Computed values

## Cu2CoI4 (Fmm2)
mBJ results
net moment: 0.00 μB per atom

## RuTi$_{2}$O$_{6}$ (#149), +1.5% biaxial strain in (0001), no Poisson relaxation
mBEEF results
net moment: 0.22 μB per atom

## Fe5Sn (Cmmm)
PET-OMat-S (machine-learned potential) results
remark: without LO-TO splitting
top optical phonon: 298 cm⁻¹

## Ti2GeAs3 (P-4m2), on the lattice of Hf2GeAs3
WC results
density of states within about 0.2 eV of the Fermi level: 0.452 states/eV per atom

## Li$_{3}$Ag$_{2}$Cu (#38), biaxially strained by -1% in the (001) plane
DFT-r2SCAN results
lattice constant a: 4.410 Å
lattice constant b: 2.793 Å
lattice constant c: 14.66 Å
density: 5.520 g/cm³
mean distance to the nearest neighbour: 2.699 Å
shortest distance from Ag to its first shell of neighbours: 2.679 Å

## AgCu$_{8}$ (#148)
DFT-r2SCAN results
density of states within about 0.2 eV of the Fermi level: 0.286 states/eV per atom
energy relative to the I4/mmm structure: 11.73 meV/atom

## NaRhS$_{2}$ (#164)
DFT (LDA) results
energy of formation: -0.97 eV per atom

## Zr$_{2}$ScRh$_{3}$ (#71)
PET-OMat-S (machine-learned potential) results
energy of formation: -0.85 eV per atom

## AgAuSiSSe$_{2}$ (#4)
r²SCAN+D3(BJ) results
remark: doubtful: the cells may differ in a second way, such as a distortion that only some of them made, so their differences needn't come from the stated change
theoretical smallest direct gap: 2.329 eV

## TaRhNi$_{2}$ (#123)
DFT-PBEsol results
remark: without LO-TO splitting
top optical phonon: 257 cm⁻¹

## Mn$_{2}$Pd$_{3}$Ni$_{3}$ (#47)
DFT-PBEsol results
density: 9.971 g/cm³
mean distance to the nearest neighbour: 2.567 Å
lattice constant a: 3.653 Å
lattice constant b: 3.722 Å
lattice constant c: 7.413 Å
mean distance from the Mn site to its 12 nearest neighbours: 2.612 Å

## In$_{3}$AlAs$_{2}$Sb$_{2}$ (#38)
PET-OMat-S (machine-learned potential) results
bulk modulus: 45 GPa

## YLuN$_{2}$ (#164)
DFT-HSE06 results
volume: 14.0 Å³ per atom

## Ba$_{4}$Sr$_{3}$MgGe$_{4}$ (#6), biaxially strained by +2.25% in the (001) plane
DFT-PBEsol results
remark: doubtful: the gap is so narrow that the bands may be crossed or inverted
theoretical band gap: 0.12 eV

## Mn$_{2}$Co$_{4}$SiGe (#123), biaxially strained by +1% in the (001) plane
DFT-PBEsol results
volume: 11.1 Å³ per atom

## AgHg$_{2}$LaBi$_{2}$ (#164)
DFT-HSE06 results
remark: doubtful: it includes the strain energy of another functional's geometry
energy of formation: -0.34 eV per atom